Formula, Space group, System, Theory, Result, lab value
CaIn₂GeO₆, R-3, "R-3 ordering, 20% unlike pairs", GGA-PBEsol, E_f -1.96 eV atom⁻¹, -
CdTe, R-3m, -, rev-vdW-DF2, single-crystal elastic constant C13 9.87 GPa; single-crystal elastic constant C33 25.01 GPa; single-crystal elastic constant C44 9.36 GPa; polycrystalline Poisson's ratio ν (Hill average) 0.269, "CdTe (zincblende, F-43m): Poisson's ratio 0.41"
BaCdPCl, R3m, on the lattice of BaSrPCl, PET-MAD-S 1.6 (machine-learned potential), single-crystal elastic constant C44 1.34 GPa; polycrystalline Poisson's ratio ν (Hill average) 0.248, -
Ti₈CoIr, P2₁/m, +2.25% [001]/[100] shear strain, DFT-LDA, density of electronic states g(E) within roughly 0.4 eV on either side of the Fermi level 1.329 states/eV per atom, -